IrYSi2 in No. 71; r2SCAN; electric field gradient V_zz at Ir: -17.4 ×10²¹ V/m²; Ir-site field-gradient asymmetry parameter: 0.58; Ir quadrupolar coupling constant C_Q (absolute value): 343 MHz; highest nuclear quadrupole resonance frequency of iridium: 181 MHz
ordered Cd0.8Zn0.2Se in No. 160, hole transport; HSE06 + SOC; highest power factor normalised by the relaxation time at 900 K: 36 ×10¹⁰ W/(m K² s)
Mg2SbN in No. 194; r2SCAN; visible transmittance T_vis at a film thickness of 10 nm: 41 %
AuSc4C2S in No. 187; r2SCAN; electric field gradient V_zz at Au: 3.64 ×10²¹ V/m²; Au-site field-gradient asymmetry parameter: 0.00; Au quadrupolar coupling constant C_Q (absolute value): 48.1 MHz; highest nuclear quadrupole resonance frequency of gold: 24.1 MHz
Y4SbP2 in No. 63; r²SCAN+rVV10; electric field gradient V_zz at P: -0.96 ×10²¹ V/m²; P-site field-gradient asymmetry parameter: 0.18
YAl3C3 in P63/mmc, holes; HSE06 + SOC; thermopower at 300 K for a doping level of 1e+21 cm⁻³: 34 uV/K
ZnPt3Pd12 in No. 123; r²SCAN + SOC; magnetocrystalline anisotropy coefficient: -0.78 MJ/m³; magnetic anisotropy energy (MAE): -0.077 meV per magnetic atom
LaBiO4 in C2/c, Bi on La's site, in equilibrium with the phases into which the crystal would decompose; r²SCAN with HSE06 band edges; energy of formation for net charge 0 with the electron chemical potential at the VBM: 0.13 eV